Relaxed structures from a DFT study of an adlayer of TiCp on Si/Ti-terminated C54-TiSi2(131) (axes a < b < c)

They can include metastable forms and reference structures, such as a clean host or a free molecule. Learned potentials proposed many of the starting structures, and made any amorphous part.

A slab (C40H40Si80Ti48), relaxed in rev-vdW-DF2 with the first 60 atoms held:
208
Lattice="15.1954 0 0 -5.8496 12.1247 0 0 0 27.5" pbc="T T F"
Si 11.738 0.119 6.04
Si 14.413 0.924 6
Ti 1.853 1.734 6.02
Si 4.489 2.544 6.04
Si 7.165 3.349 6
Ti 9.801 4.159 6.02
Si 12.437 4.969 6.04
Si -0.084 5.774 6
Ti 2.553 6.584 6.02
Si 5.189 7.394 6.04
Si 7.864 8.199 6
Ti 10.5 9.009 6.02
Si -2.059 9.819 6.04
Si 0.616 10.623 6
Ti 3.252 11.434 6.02
Si 3.791 0.17 6.575
Ti 6.427 0.98 6.595
Si 9.063 1.79 6.615
Si 11.738 2.595 6.575
Ti -0.821 3.405 6.595
Si 1.815 4.215 6.615
Si 4.49 5.019 6.575
Ti 7.126 5.83 6.595
Si 9.763 6.64 6.615
Si -2.758 7.444 6.575
Ti -0.122 8.255 6.595
Si 2.514 9.065 6.615
Si 5.189 9.869 6.575
Ti 7.826 10.679 6.595
Si -4.734 11.49 6.615
Si 10.264 0.332 8.302
Ti 12.9 1.142 8.322
Si 0.341 1.952 8.342
Si 3.016 2.757 8.302
Ti 5.652 3.567 8.322
Si 8.288 4.377 8.342
Si 10.963 5.181 8.302
Ti -1.596 5.992 8.322
Si 1.04 6.802 8.342
Si 3.715 7.606 8.302
Ti 6.351 8.417 8.322
Si 8.988 9.227 8.342
Si -3.533 10.031 8.302
Ti -0.897 10.842 8.322
Si 1.74 11.652 8.342
Ti 2.279 0.388 8.898
Si 4.915 1.198 8.918
Si 7.59 2.002 8.878
Ti 10.226 2.812 8.898
Si 12.862 3.623 8.918
Si 0.342 4.427 8.878
Ti 2.978 5.237 8.898
Si 5.614 6.048 8.918
Si 8.289 6.852 8.878
Ti 10.925 7.662 8.898
Si -1.634 8.473 8.918
Si 1.041 9.277 8.878
Ti 3.677 10.087 8.898
Si 6.313 10.898 8.918
Si 8.988 11.702 8.878
Si 6.819 4.591 10.539
Si 14.072 2.177 10.634
Si 4.129 3.765 10.638
Ti 9.453 5.409 10.635
Si -0.433 7.011 10.627
Si 7.501 9.45 10.596
Si 0.244 11.843 10.609
Ti 8.722 0.564 10.683
Si 11.39 1.366 10.667
Ti 1.51 2.98 10.672
Si 12.087 6.205 10.673
Ti 2.181 7.833 10.668
Si 4.815 8.649 10.65
Ti 10.084 10.284 10.749
Si -2.446 11.041 10.674
Si 4.133 6.292 11.144
Si 3.447 1.386 11.216
Ti 6.098 2.205 11.153
Si 8.697 3.047 11.198
Si 11.392 3.843 11.171
Ti 6.745 7.081 11.185
Si -3.151 8.672 11.191
Si 2.134 10.313 11.244
Si 4.829 11.137 11.162
Ti 7.493 11.928 11.247
Si 0.768 0.632 11.309
Ti -1.166 4.645 11.322
Si 1.444 5.469 11.31
Si 9.371 7.894 11.274
Ti -0.502 9.484 11.307
Si 2.765 4.006 12.832
Ti 5.308 4.785 12.75
Si 3.447 8.838 12.789
Ti 5.987 9.624 12.829
Ti 12.546 2.384 12.905
Si 0.078 3.118 12.948
Si 7.862 5.597 12.874
Ti -1.929 7.171 12.902
Ti -1.248 11.96 12.883
Si 9.951 1.583 12.985
Si 10.631 6.446 12.982
Si 0.73 7.949 12.973
Si 7.158 0.813 13.101
Si -3.938 11.31 13.084
Si 7.222 3.266 13.322
Si 8.474 10.515 13.262
Si 4.814 2.286 13.39
Ti 9.814 4.054 13.403
Si 12.316 4.837 13.443
Si 7.905 8.018 13.407
Si -2.299 9.627 13.395
Si 0.896 10.598 13.416
Ti 3.374 11.349 13.445
Si 6.118 12.082 13.39
Ti 2.784 6.473 13.519
Si 5.415 7.196 13.528
Ti 2.063 1.673 13.644
Si 0.214 5.693 13.647
Ti 10.426 8.884 13.599
Si 14.461 0.997 13.859
Ti -0.443 9.248 14.907
Ti -1.159 4.135 15.044
Ti 3.911 3.826 15.059
Ti 9.044 6.443 15.127
H 2.912 10.391 15.112
Ti 8.391 2.127 15.234
H 10.184 4.768 15.167
Ti 4.072 8.66 15.234
Ti -5.314 11.578 15.334
Ti 10.746 0.731 15.407
H 7.288 4.862 15.385
H 2.855 5.762 15.388
H 2.016 1.342 15.546
H 10.24 9.341 15.537
H 5.803 10.133 15.512
C 9.395 3.983 15.606
C 3.718 11.082 15.647
H -2.408 11.401 15.78
C 2.667 2.264 15.859
C 3.329 6.697 15.869
C 9.762 8.345 15.889
H 0.218 12.032 15.916
H 1.232 3.972 15.954
C 8.022 4.306 15.988
H 7.557 8.834 15.973
H 5.524 6.177 16.09
H -1.828 6.88 16.098
C 5.036 10.638 16.136
C -1.622 10.786 16.216
C 8.384 8.226 16.322
C -0.241 11.124 16.304
C 2.118 3.498 16.359
C 4.673 6.769 16.415
H 4.563 1.215 16.471
H 11.496 4.989 16.532
H 1.472 7.775 16.482
C 3.899 2.063 16.575
C 9.887 3.037 16.611
C -1.673 5.907 16.558
H 11.574 7.214 16.553
C 10.511 7.377 16.64
C 2.53 7.609 16.64
C 3.224 12.033 16.642
H 8.021 0.206 16.745
C 12.549 4.896 16.75
H 13.385 0.753 16.814
H 10.944 2.798 16.769
C -1.802 9.522 16.841
C -0.425 5.4 16.985
H 0.523 5.93 16.975
H -2.748 9.006 16.962
C 0.423 10.069 16.98
C 14.318 0.265 17.082
H 0.568 1.951 17.075
C 0.375 0.903 17.229
C 7.709 3.582 17.165
H 1.485 10.038 17.195
C 13.195 3.761 17.299
C 2.997 4.041 17.323
C 8.312 7.161 17.252
C -0.538 9.077 17.306
H 7.9 10.243 17.324
C 8.662 11.008 17.322
C 4.1 3.165 17.442
C 9.618 6.64 17.448
C 4.684 7.775 17.405
C 5.306 11.314 17.355
C -0.631 4.082 17.46
C 3.37 8.296 17.541
C 8.827 2.837 17.557
H 12.734 2.831 17.622
C -5.158 10.796 17.616
C -4.506 12.05 17.56
C 10.073 0.021 17.669
H 2.4 0.109 17.74
H 6.741 3.575 17.656
H 7.408 6.766 17.713
H -0.352 8.148 17.841
H 0.113 3.468 17.948
H 2.875 4.982 17.854
H -4.705 9.847 17.887
H 6.216 11.24 17.943
H 5.557 8.129 17.95
H 4.929 3.297 18.131
H 9.873 5.788 18.075
H 3.089 9.114 18.202
H 8.845 2.192 18.428
H 10.041 0.651 18.552

A slab (C50H50Si80Ti50), relaxed in rev-vdW-DF2 with the first 60 atoms held:
230
Lattice="15.1954 0 0 -5.8496 12.1247 0 0 0 27.5" pbc="T T F"
Si 11.738 0.119 6.04
Si 14.413 0.924 6
Ti 1.853 1.734 6.02
Si 4.489 2.544 6.04
Si 7.165 3.349 6
Ti 9.801 4.159 6.02
Si 12.437 4.969 6.04
Si -0.084 5.774 6
Ti 2.553 6.584 6.02
Si 5.189 7.394 6.04
Si 7.864 8.199 6
Ti 10.5 9.009 6.02
Si -2.059 9.819 6.04
Si 0.616 10.623 6
Ti 3.252 11.434 6.02
Si 3.791 0.17 6.575
Ti 6.427 0.98 6.595
Si 9.063 1.79 6.615
Si 11.738 2.595 6.575
Ti -0.821 3.405 6.595
Si 1.815 4.215 6.615
Si 4.49 5.019 6.575
Ti 7.126 5.83 6.595
Si 9.763 6.64 6.615
Si -2.758 7.444 6.575
Ti -0.122 8.255 6.595
Si 2.514 9.065 6.615
Si 5.189 9.869 6.575
Ti 7.826 10.679 6.595
Si -4.734 11.49 6.615
Si 10.264 0.332 8.302
Ti 12.9 1.142 8.322
Si 0.341 1.952 8.342
Si 3.016 2.757 8.302
Ti 5.652 3.567 8.322
Si 8.288 4.377 8.342
Si 10.963 5.181 8.302
Ti -1.596 5.992 8.322
Si 1.04 6.802 8.342
Si 3.715 7.606 8.302
Ti 6.351 8.417 8.322
Si 8.988 9.227 8.342
Si -3.533 10.031 8.302
Ti -0.897 10.842 8.322
Si 1.74 11.652 8.342
Ti 2.279 0.388 8.898
Si 4.915 1.198 8.918
Si 7.59 2.002 8.878
Ti 10.226 2.812 8.898
Si 12.862 3.623 8.918
Si 0.342 4.427 8.878
Ti 2.978 5.237 8.898
Si 5.614 6.048 8.918
Si 8.289 6.852 8.878
Ti 10.925 7.662 8.898
Si -1.634 8.473 8.918
Si 1.041 9.277 8.878
Ti 3.677 10.087 8.898
Si 6.313 10.898 8.918
Si 8.988 11.702 8.878
Si 14.039 2.184 10.647
Si 4.152 3.78 10.62
Si 6.809 4.605 10.585
Si -0.431 7.009 10.626
Si 7.489 9.441 10.603
Si -2.407 11.037 10.634
Si 0.292 11.852 10.596
Ti 8.719 0.566 10.663
Si 11.393 1.37 10.664
Ti 1.479 2.98 10.683
Ti 9.423 5.42 10.656
Si 12.085 6.208 10.667
Ti 2.159 7.844 10.714
Si 4.795 8.636 10.664
Ti 10.116 10.247 10.695
Si 3.467 1.412 11.1
Si 4.824 11.118 11.133
Si 0.716 0.597 11.249
Ti 6.111 2.206 11.189
Si 8.669 3.054 11.243
Si 11.354 3.833 11.201
Si 4.102 6.266 11.165
Si 9.368 7.903 11.198
Si -3.112 8.679 11.222
Ti -0.439 9.495 11.24
Ti 7.492 11.907 11.216
Ti -1.192 4.656 11.348
Si 1.451 5.45 11.283
Ti 6.745 7.085 11.257
Si 2.151 10.323 11.309
Ti 5.306 4.804 12.797
Ti 5.977 9.661 12.845
Ti -1.218 12.09 12.816
Si 9.871 1.554 12.863
Si 2.706 3.983 12.947
Si 10.447 6.451 12.876
Ti -1.897 7.229 12.947
Si -3.824 11.263 12.93
Si 3.39 8.815 12.968
Ti 12.462 2.463 13.054
Si 7.859 5.656 13.087
Si 8.509 10.496 13.127
Si 7.162 0.821 13.21
Si -0.122 3.146 13.208
Si 11.753 0.023 13.271
Ti 1.939 1.617 13.316
Si 4.601 2.425 13.272
Si 0.63 8.129 13.268
Si 12.246 4.981 13.405
Si 0.162 5.653 13.419
Si -1.908 9.727 13.375
Si 14.456 0.801 13.514
Si 7.217 3.306 13.51
Ti 9.793 4.042 13.492
Ti 2.625 6.442 13.492
Si 5.292 7.239 13.511
Ti 3.349 11.3 13.517
Si 7.777 8.107 13.642
Ti 10.514 8.939 13.558
Si 0.664 10.562 13.648
H -3.039 8.074 14.645
H 3.129 1.534 14.771
H 12.175 2.87 14.945
H 4.574 10.715 14.986
H 3.766 6.189 15.066
Ti 8.711 1.927 15.154
C 11.062 2.579 15.177
Ti 9.183 6.834 15.207
Ti -5.115 11.564 15.249
Ti -1.293 4.566 15.255
C 11.233 7.899 15.264
C 2.32 0.988 15.384
H 4.344 3.607 15.377
Ti 1.396 4.111 15.4
H 4.4 7.964 15.404
Ti 1.943 9.187 15.42
H 10.265 4.673 15.507
H 6.214 11.045 15.473
C 3.082 5.46 15.595
Ti 0.202 6.91 15.621
C 3.857 10.158 15.644
H 0.451 2.232 15.653
C 10.176 3.588 15.735
H 5.978 4.696 15.757
Ti 8.374 9.494 15.81
H -2.28 11.343 15.836
Ti 1.23 11.989 15.816
H 11.416 0.505 15.923
H 4.663 1.456 15.885
C 3.593 4.155 15.945
H 11.829 5.858 15.854
H -1.765 9.131 15.927
C 10.856 1.422 16.006
Ti 6.402 7.653 16.01
C 10.649 9.097 15.998
C 1.252 1.621 16.117
C 11.223 6.729 16.076
C 4.073 8.785 16.075
C -3.094 11.993 16.147
H 14.062 0.402 16.328
H 8.444 5.319 16.44
H -3.787 9.759 16.434
C 6.744 10.877 16.401
C 5.376 1.16 16.64
H 6.831 2.87 16.556
C 6.228 5.39 16.55
C 2.143 5.824 16.642
H 0.557 9.775 16.645
C 3.032 10.786 16.651
H 3.042 11.913 16.713
C 7.553 5.859 16.808
H 1.878 6.892 16.819
C -1.285 8.739 16.821
C 7.924 11.572 16.779
C 6.577 1.873 16.936
C 9.562 3.073 16.928
H 13.536 2.021 17.023
C 9.829 8.302 17.003
C 0.156 8.732 16.996
C 10.04 1.753 17.109
C 10.358 6.954 17.14
C 13.627 3.093 17.163
C 3.074 3.789 17.206
C -0.366 3.867 17.158
C 1.075 0.889 17.32
C 3.42 8.636 17.343
C 6.582 9.759 17.27
C -3.858 11.947 17.344
H 0.599 3.426 17.394
C -0.736 5.238 17.446
H 5.655 9.189 17.401
C -0.504 12.116 17.446
C 12.568 3.948 17.517
H 4.297 5.889 17.546
C 5.366 6.013 17.473
H -1.248 11.333 17.487
H 8.902 3.623 17.598
H 3.293 2.861 17.734
H 11.54 3.65 17.661
C 2.23 4.818 17.66
C -2.12 5.244 17.702
C 2.866 9.855 17.719
H -0.068 6.042 17.782
H 3.39 7.729 17.938
H 9.475 8.786 17.909
H 9.892 1.105 17.969
C 7.219 1.18 17.999
H -2.683 6.12 17.985
H 10.164 6.274 17.97
C 7.486 6.715 17.956
C -1.903 8.422 18.034
C 8.365 10.985 18.015
H 0.31 1.096 18.064
H -3.754 11.208 18.138
H -2.976 8.366 18.207
C 6.489 0.014 18.278
C 6.137 6.835 18.327
C 7.551 9.904 18.308
C 0.343 8.343 18.395
H 8.102 1.505 18.532
H 8.314 7.18 18.468
H 1.669 4.809 18.592
H 2.291 10.028 18.621
H 9.22 11.279 18.612
H 1.296 8.166 18.89
C -0.897 8.17 19
H 0.871 11.394 19.034
H 5.748 7.456 19.132
H 7.672 9.231 19.154
H -1.064 7.83 20.021

A slab (C50H50Si80Ti50), relaxed in rev-vdW-DF2 with the first 60 atoms held:
230
Lattice="15.1954 0 0 -5.8496 12.1247 0 0 0 27.5" pbc="T T F"
Si 11.738 0.119 6.04
Si 14.413 0.924 6
Ti 1.853 1.734 6.02
Si 4.489 2.544 6.04
Si 7.165 3.349 6
Ti 9.801 4.159 6.02
Si 12.437 4.969 6.04
Si -0.084 5.774 6
Ti 2.553 6.584 6.02
Si 5.189 7.394 6.04
Si 7.864 8.199 6
Ti 10.5 9.009 6.02
Si -2.059 9.819 6.04
Si 0.616 10.623 6
Ti 3.252 11.434 6.02
Si 3.791 0.17 6.575
Ti 6.427 0.98 6.595
Si 9.063 1.79 6.615
Si 11.738 2.595 6.575
Ti -0.821 3.405 6.595
Si 1.815 4.215 6.615
Si 4.49 5.019 6.575
Ti 7.126 5.83 6.595
Si 9.763 6.64 6.615
Si -2.758 7.444 6.575
Ti -0.122 8.255 6.595
Si 2.514 9.065 6.615
Si 5.189 9.869 6.575
Ti 7.826 10.679 6.595
Si -4.734 11.49 6.615
Si 10.264 0.332 8.302
Ti 12.9 1.142 8.322
Si 0.341 1.952 8.342
Si 3.016 2.757 8.302
Ti 5.652 3.567 8.322
Si 8.288 4.377 8.342
Si 10.963 5.181 8.302
Ti -1.596 5.992 8.322
Si 1.04 6.802 8.342
Si 3.715 7.606 8.302
Ti 6.351 8.417 8.322
Si 8.988 9.227 8.342
Si -3.533 10.031 8.302
Ti -0.897 10.842 8.322
Si 1.74 11.652 8.342
Ti 2.279 0.388 8.898
Si 4.915 1.198 8.918
Si 7.59 2.002 8.878
Ti 10.226 2.812 8.898
Si 12.862 3.623 8.918
Si 0.342 4.427 8.878
Ti 2.978 5.237 8.898
Si 5.614 6.048 8.918
Si 8.289 6.852 8.878
Ti 10.925 7.662 8.898
Si -1.634 8.473 8.918
Si 1.041 9.277 8.878
Ti 3.677 10.087 8.898
Si 6.313 10.898 8.918
Si 8.988 11.702 8.878
Ti 8.729 0.568 10.648
Si 11.391 1.353 10.627
Si 14.067 2.178 10.581
Si 4.14 3.781 10.645
Si 6.81 4.583 10.609
Si -0.427 7.017 10.645
Si 7.498 9.427 10.599
Si 0.235 11.888 10.645
Ti 1.499 2.973 10.684
Ti 9.425 5.405 10.666
Si 12.073 6.21 10.663
Ti 2.178 7.835 10.689
Si 4.831 8.624 10.658
Ti 10.1 10.267 10.716
Si -2.412 11.073 10.684
Si 11.349 3.815 11.111
Si 4.865 11.093 11.096
Si 0.787 0.613 11.242
Si 8.672 3.036 11.222
Si 1.461 5.439 11.247
Si 4.145 6.258 11.157
Si 9.389 7.883 11.205
Si -3.129 8.658 11.152
Si 2.185 10.313 11.17
Ti 7.481 11.913 11.166
Si 3.456 1.401 11.275
Ti 6.064 2.247 11.291
Ti -1.187 4.652 11.262
Ti 6.758 7.056 11.302
Ti -0.483 9.491 11.306
Ti 12.507 2.386 12.833
Si 9.899 1.594 12.86
Si 2.777 3.935 12.945
Ti 5.307 4.78 12.873
Si 7.958 5.484 12.944
Ti 5.983 9.613 12.894
Si -0.049 3.238 13.012
Si 10.56 6.441 12.952
Ti -1.951 7.168 12.965
Si 3.388 8.879 13.043
Ti -1.244 12.035 13.036
Si 0.779 8.062 13.06
Si 8.478 10.587 13.119
Si 7.139 0.908 13.213
Si 12.236 4.793 13.244
Si 0.944 10.702 13.223
Si -4.012 11.365 13.185
Si 5.845 12.086 13.216
Si 14.445 0.915 13.277
Si 8.041 8.084 13.31
Si -2.339 9.689 13.276
Ti 2.658 6.411 13.398
Si 5.078 7.273 13.424
Ti 3.358 11.372 13.353
Ti 9.807 3.986 13.472
Si 0.207 5.765 13.477
Ti 10.449 8.93 13.451
Ti 1.833 1.68 13.569
Si 4.637 2.378 13.645
Si 7.15 3.273 14.005
Ti -0.43 9.474 14.803
Ti 6.863 6.546 15.004
H -2.244 7.635 14.99
Ti -1.282 4.641 15.104
H 3.741 6.391 15.057
H 4.438 0.236 15.161
Ti 8.754 1.612 15.215
H 11.894 1.833 15.163
Ti 1.413 4.246 15.22
H -3.829 9.035 15.19
H 6.752 12.005 15.191
H 11.173 5.648 15.278
Ti 9.443 6.964 15.268
Ti 2.166 9.711 15.267
H 2.002 2.381 15.357
H 10.498 4.156 15.396
Ti 8.228 9.449 15.433
Ti 9.39 12.016 15.38
C 3.012 5.741 15.615
C -2.086 6.696 15.58
C -0.988 11.399 15.601
H -1.077 2.712 15.708
C 0.987 1.87 15.782
C 11.042 2.013 15.822
H 4.233 3.87 15.769
H 1.336 11.734 15.835
C 10.249 3.193 15.866
C 12.102 5.723 15.851
C 10.449 8.866 15.854
Ti 5.956 1.299 16.109
H 5.902 9.717 16.075
C 0.389 11.105 16.064
C 7.166 11.546 16.093
C -0.07 2.898 16.242
C 3.411 4.472 16.152
H 3.699 8.171 16.2
H -4.454 10.976 16.202
H 1.484 7.197 16.272
H -2.929 10.496 16.273
C -1.853 10.497 16.322
H 3.886 10.848 16.344
C 1.947 6.228 16.42
C 10.004 10.158 16.47
C -1.092 6.544 16.584
H 6.909 4.172 16.732
H -0.219 7.167 16.707
C 6.589 10.35 16.654
C 10.563 1.121 16.799
C 6.922 5.241 16.903
C 8.094 6.066 16.886
H 10.948 0.133 17.016
C 1.304 1.092 16.977
C 9.349 3.058 16.959
C 12.486 4.96 16.981
C 7.654 7.445 17.038
C 10.646 7.918 16.983
C 0.308 9.971 16.967
H 2.194 0.469 17.053
H 13.759 1.243 17.14
H 9.119 5.726 17.105
C 5.801 6.069 17.114
H 11.49 7.245 17.061
C 3.375 8.776 17.058
C -1.076 9.634 17.097
C 3.492 10.197 17.138
C 13.489 0.197 17.19
H 4.772 5.758 17.225
C 6.226 7.403 17.152
H 8.665 3.809 17.311
C 2.585 4.208 17.27
H 11.945 4.126 17.42
C 1.679 5.28 17.417
C -1.486 5.499 17.438
H 5.574 8.239 17.355
C 9.525 1.773 17.509
H 8.241 8.251 17.488
H 3.39 1.706 17.632
C -0.148 2.707 17.709
H 5.1 3.784 17.739
H -1.475 8.838 17.723
H 1.088 9.627 17.651
C 4.441 1.663 17.873
C 5.353 2.746 17.887
H 2.591 3.341 17.915
C 9.942 9.925 17.922
C 0.672 1.691 18.115
C 6.717 10.432 18.066
H 0.922 5.345 18.187
C 10.303 8.631 18.186
C 5.141 0.507 18.274
C 6.621 2.247 18.267
H -0.942 5.154 18.307
H 9.003 1.369 18.365
H -0.872 3.194 18.357
C 3.077 8.293 18.355
H -1.128 11.638 18.371
C 7.37 11.629 18.385
C 6.493 0.856 18.483
H 7.493 2.85 18.471
C 3.281 10.566 18.487
H 2.928 7.254 18.635
H 9.639 10.675 18.647
H 7.276 0.154 18.756
H 6.374 9.687 18.783
H 3.36 11.567 18.898
H 0.781 1.34 19.143
H 10.346 8.184 19.182
C 3.03 9.397 19.228
H 7.627 11.966 19.389
H 2.807 9.355 20.293
